DFT results

formula & symmetry & case & method & result \\
\hline
Hf$_{2}$CuZnSi$_{4}$ & P$\bar{4}$m2 & - & PBEsol & average DOS within approximately ±0.4 eV of the Fermi level 0.171 states/eV per atom \\
TaPbS2 & P63/mmc & O substituting for S, 25% O & LDA & average DOS within approximately ±0.4 eV of the Fermi level 0.291 states/eV per atom \\
iron hemiboride (Fe$_{2}$B) & I4/mcm & C at the B position, 12.5% C & PBEsol & average DOS within approximately ±0.4 eV of the Fermi level 0.873 states/eV per atom; spin polarisation of the electronic states near the Fermi level -8.50 %; net μ$_{spin}$ per cell 26.05 μB; max. atomic spin moment m$_{s}$ 1.665 μB \\
nickeline (nickel monoarsenide) & P6$_{3}$/mmc & (11$\bar{2}$0) slab, 7.2 Å film & r²SCAN & average DOS within approximately ±0.4 eV of the Fermi level 0.552 states/eV per atom \\